{"compound": "bismuthinite (Bi₂S₃)", "space_group": "Pnma", "method": "r²SCAN+D4", "remark": "the highest of several in any direction", "LO(Γ) frequency [cm-1]": 306}
{"compound": "rock-salt AgF", "space_group": "Fm-3m", "method": "vdW-DF3-opt2", "remark": "the same as its TO mode, since it is a metal in this method", "LO(Γ) frequency [cm-1]": 186, "measured": "zone-centre LO phonon = 9.6 THz (NaCl structure)"}
{"compound": "S₃SnZr", "space_group": "Pnma", "method": "r²SCAN+D4", "remark": "the highest of several in any direction", "LO(Γ) frequency [cm-1]": 337}
{"compound": "zircon-type HoO₄P", "method": "LDA", "remark": "the highest of several in any direction", "LO(Γ) frequency [cm-1]": 1191}
{"compound": "rhombohedral Br₃Cr", "method": "RPBE", "remark": "it relaxed far from the starting structure; the highest of several in any direction", "LO(Γ) frequency [cm-1]": 283}
{"compound": "FeMo₂O₈Rb", "space_group": "P3̄m1", "method": "BLYP", "remark": "the highest of several in any direction", "LO(Γ) frequency [cm-1]": 912}
{"compound": "cubic Co₃O₄", "method": "revPBE+D3", "remark": "D3 may have made this false; the highest of several", "LO(Γ) frequency [cm-1]": 609}
{"compound": "cubic perovskite CoF₃K", "method": "r²SCAN+U, with HSE06's ε∞", "remark": "the highest of several", "LO(Γ) frequency [cm-1]": 528}
{"compound": "NdGaO3", "space_group": "Pnma", "method": "PBE+D3", "remark": "the highest of several in any direction", "LO(Γ) frequency [cm-1]": 618}
{"compound": "Mn₃O₄", "space_group": "I4₁/amd", "method": "PBEsol+U, on the crystal relaxed again in that", "remark": "the highest of several in any direction", "LO(Γ) frequency [cm-1]": 676}
{"compound": "Ag₂O₄W", "space_group": "Pnn2", "method": "HSEsol", "remark": "the highest of several in any direction", "LO(Γ) frequency [cm-1]": 947}
{"compound": "perovskite F₃KMg", "space_group": "Pm3̄m", "method": "r²SCAN+D4", "remark": "the highest of several", "LO(Γ) frequency [cm-1]": 572}
{"compound": "delta-NTi", "method": "B3LYP", "remark": "the same as its TO mode, since it is a metal in this method", "LO(Γ) frequency [cm-1]": 509}
{"compound": "Al₂O₄Zn spinel", "space_group": "Fd3̄m", "method": "GGA-PBEsol", "remark": "the highest of several", "LO(Γ) frequency [cm-1]": 804}
{"compound": "NdO₄V", "space_group": "I4₁/amd", "method": "HSE", "remark": "the highest of several in any direction", "LO(Γ) frequency [cm-1]": 977}
{"compound": "Cu2CoSnS4", "space_group": "I-42m", "method": "r²SCAN", "remark": "the highest of several in any direction; with PBEsol+U's ε∞", "LO(Γ) frequency [cm-1]": 345}